First-principles data

We ran r²SCAN on Fe$_{2}$S$_{3}$ in Cc, #9 and found that its cell volume per atom is 21.5 Å³ per atom.
When YInW$_{2}$N$_{6}$ in P2$_{1}$/c, #14 is calculated with r²SCAN, the cell volume per atom is 14.4 Å³ per atom.
We ran r²SCAN on V8BC13H13Se16 in P3 and found that its cell volume per atom is 14.3 Å³ per atom.
We ran r²SCAN+rVV10 on Ge$_{5}$C$_{2}$F$_{2}$ in Cmcm, #63 and found that its cell volume per atom is 15.9 Å³ per atom.
We ran r²SCAN+U on ZrTiVO6 in P21/c and found that its cell volume per atom is 11.5 Å³ per atom.
When Gd$_{3}$InO$_{6}$ in R-3, #148 is calculated with r²SCAN, the cell volume per atom is 15.1 Å³ per atom.
When V$_{9}$InSn$_{2}$ in Cmcm, #63 is calculated with PBEsol, the cell volume per atom is 14.9 Å³ per atom.
We ran r²SCAN+rVV10 on SnNbSe$_{4}$ in P-1, #2 and found that its cell volume per atom is 25.0 Å³ per atom.
We ran r²SCAN+rVV10 on RuIrSe$_{4}$ in Pmn2$_{1}$, #31 and found that its cell volume per atom is 18.9 Å³ per atom.
We ran r²SCAN+rVV10 on Hg5GaP2O in P21/c and found that its cell volume per atom is 21.4 Å³ per atom.
We ran r²SCAN+U on MgZnGa$_{2}$O$_{5}$ in P2/m, #10 (without spin polarization) and found that its cell volume per atom is 10.1 Å³ per atom.
We ran r²SCAN on TiIn$_{2}$Sn in P2/m, #10 and found that its cell volume per atom is 22.5 Å³ per atom.
When FeScTaO5 in Cmc21 is calculated with r²SCAN+U, the cell volume per atom is 12.9 Å³ per atom.
We ran r²SCAN on Sn3VO5 in Pmmn and found that its cell volume per atom is 15.3 Å³ per atom.
We ran r²SCAN on Hf$_{2}$Ni$_{9}$Ge in P4/mmm, #123 and found that its cell volume per atom is 12.1 Å³ per atom.
We ran r²SCAN on HgBrF2 in P21/c and found that its cell volume per atom is 22.4 Å³ per atom.
We ran r²SCAN+rVV10 on NbNi$_{3}$Se$_{5}$ in P2$_{1}$/m, #11 (without spin polarization) and found that its cell volume per atom is 17.3 Å³ per atom.
We ran HSE06 on MgReO$_{3}$ in P-1, #2 and found that its cell volume per atom is 10.6 Å³ per atom.
When AlMo$_{4}$N$_{8}$ in P-1, #2 (without spin polarization) is calculated with r²SCAN, the cell volume per atom is 20.3 Å³ per atom.
We ran r²SCAN+rVV10 on FrCsPtSb2 in Cmcm and found that its cell volume per atom is 39.0 Å³ per atom.
When Sc$_{2}$CoP in Amm2, #38 is calculated with r²SCAN, the cell volume per atom is 16.7 Å³ per atom.
When Zn$_{3}$TeSe$_{2}$ in I-4m2, #119 is calculated with r²SCAN+rVV10, the cell volume per atom is 24.2 Å³ per atom.
We ran r²SCAN+rVV10 on Ru$_{3}$Se$_{5}$F$_{2}$ in P2$_{1}$, #4 and found that its cell volume per atom is 17.4 Å³ per atom.
When TiRu$_{2}$O$_{6}$ in P4$_{2}$/mnm, #136 is calculated with r²SCAN, the cell volume per atom is 10.6 Å³ per atom.